Simulation summary

At the transition-state theory on rev-vdW-DF2//r²SCAN+rVV10 level, the reaction O-H* + HfCl4 → O-HfCl3* + HCl at a full inhibitor layer of butylphosphonic acid (bound by BuPO3H2 + OH* → PC4H10O3* + H2O; 3.4 per nm²), less one molecule per cell, on amorphous MoO3 with 4.1 × 10¹⁴ OH/cm² (model of Mo native oxide) (1.46 nm² cell, gas at 10 Pa) (remark: not checked against measurements; from a constrained structure, not a true saddle; one patch of a glass that a learned potential made; the reference layer relaxed to a lower form; with estimated vibrations) shows an activation energy for reaction out of the adsorbed state from the Arrhenius equation at 250 °C of 0.46 eV, a log10(k/s⁻¹) from the adsorbed state at 250 °C of 8.7 and a decadic logarithm of the reaction probability per incident molecule at 250 °C of -0.1.

At the r²SCAN+rVV10//rev-vdW-DF2 level, the PF3 adlayer on Mo/Si-terminated t-MoSi2(110) (1.25 nm² cell) (remark: not checked against measurements) shows a mean adsorption energy per adsorbate at 5.6 per nm² (negative values mean binding) of -2.13 eV.

According to PBE0-D3(BJ)//ωB97X-D3(BJ), the gas-phase dissociative electron attachment e⁻ + SiMeBr3 → SiBr3⁻ + CH3 (remark: not checked against measurements) has a minimum energy thermochemically required for the reaction at 0 K of 0.70 eV.

According to ωB97X-D3(BJ), the reactant complex of the gas-phase reaction CoCp(CO) + SiH(OSiH3)3 → CoH(Si(OSiH3)3)Cp(CO) (triplet; second reactant: a molecular model of a hydride; surface modeled: silica) has a d(H–Si) for the bond broken by the reaction of 1.47 angstrom, a Mayer bond order (MBO) of the H–Si bond cleaved during the reaction of 0.99, a cobalt–hydrogen distance for the bond that the reaction forms of 3.80 angstrom, a MBO of the Co–H bond that forms in the reaction of 0.00, a cobalt–silicon distance for the bond that the reaction forms of 3.33 angstrom and a MBO of the Co–Si bond that forms in the reaction of 0.02.

According to HSE06 on r²SCAN+rVV10 geometries, Be in place of Hf at the 180° domain wall on (010) in polar orthorhombic (Pca21) Hf0.5Zr0.5O2 (with the tetragonal pattern reversed and the polar layers in register, which is locally Pbca, cations ordered in planes that alternate along c, charge -2, defect at (0, 0, 0) of the non-polar parent's cell, one defect per 53 Å² of wall) (remark: not checked against measurements; the two domains differ here, though by symmetry they shouldn't; uncorrected for its images' field, which can attract the wall) has a trapping energy of the defect at the domain wall, positive if attractive of 0.011 eV and a magnitude of ΔE between the domains on either side of the wall of 0.012 eV.

At the rev-vdW-DF2 level, CH3CH2CH2CH adsorbed on Sc/Si-terminated ScSi(010) (axes c < a < b) (remark: this method missed its lab check; the program warned about an electronic state) shows an E_form using CH4 gas and H2 gas as references of 2.86 eV.

According to rev-vdW-DF2//r²SCAN+rVV10, the reaction Ni* + 2 PF3(g) → Ni(PF3)2(g) at the added Ni atom (originally bonded to 3 Ni) on Ni(111) with an adatom (1.30 nm² cell) (remark: not checked against measurements) has an overall reaction energy per atom removed of -0.07 eV.

At the PBE0-D3(BJ)//ωB97X-D3(BJ) level, the gas-phase dissociative electron attachment e⁻ + Rh(chd) → Rh⁻ + chd (chd: 1,3-cyclohexadiene) (remark: not checked against measurements; an atom's spin-orbit lowering may be too small) shows a minimum energy thermochemically required for the reaction at 0 K of 1.04 eV.

At the rev-vdW-DF2 level, SiCH2CHCH2/CoSi2(110) with mixed Co/Si termination shows a total net Bader charge summed over the adsorbate atoms of 0.13 e, an adsorbate-induced work function change, one adsorbate per 1.21 nm² of -0.66 eV and a highest unscaled harmonic adsorbate frequency ω_max of 3110 1/cm.

At the r²SCAN on r²SCAN+rVV10 geometries level, a C atom (in C10H14IrO4; bonded to O and 2 C; C-O 1.28 Å, C-C 1.40 to 1.50 Å; one of 2 alike) of the adsorbed product of the step O-H* + Ir(acac)3 → O-Ir(acac)2* + Hacac on hydroxyl-terminated α-Al2O3(0001) at a bridging OH coverage of 15.3 nm⁻² (coverage 0.73 per nm²) (remark: the product may have lower forms) shows a ground-state q_Bader(C) of 0.70 e and a peak-to-peak variation of the initial-state carbon 1s shift among like atoms of 0.08 eV.

At the r²SCAN with half a core hole level, an O atom (neighbours Ga at 1.88 Å (which has 4 O), In at 2.18 Å (6 O), In at 2.26 Å (5 O), In at 2.29 Å (5 O); 2.72 Å from the defect) at an O vacancy (charge 0; the missing O was bonded to 2 In and 2 Zn; nearest metals Zn at 1.5 Å, Zn at 1.9 Å, In at 1.9 Å, In at 2.4 Å and Ga at 3.5 Å) in a-InGaZnO4 (cooling rate 270 K/ps) (remark: such values missed their lab check; a learned potential made the glass) shows a chemical shift of the O K absorption edge onset vs. the same atom with the defect absent of -0.58 eV and an E_centroid(with defect) − E_centroid(without defect) for the same atom's O K-edge absorption of -0.18 eV.

At the HSE06 on r²SCAN+rVV10 geometries level, a free-standing (001) film of 8 cation layers cut from polar orthorhombic (Pca21) Hf0.5Zr0.5O2 (polar axis c, Hf and Zr in alternate planes, with 2 × (O replaced by 2 F) on each face per 26 Å² cell, faces named by its polarization as cut) (remark: not checked against measurements; the film left that phase as it relaxed, and what it became depends on the search; rough, as the bare film leaves this phase) shows a formation energy of the F-substituted slab from the clean slab and HF with loss of H2O, per O replaced by 2 F (negative if favourable) of -2.512 eV.